Simulation summary

Calculations on BaInBi in P3m1 with r²SCAN+rVV10 yield an electron density of states mass of 1.5 m_e, an effective density of conduction states at 300 K of 4.5e+19 per cm³, a distance to the next conduction band of 0.38 eV, a hole mass of 0.23 m_e, a hole density of states mass of 0.98 m_e and an effective density of valence states at 300 K of 2.4e+19 per cm³.
With r²SCAN+rVV10 shifted to the HSE06 gap, we obtain for TlPuBr6 in R-3 a refractive index at 589 nm (across c) of 2.28 and a refractive index at 589 nm (along c) of 2.57.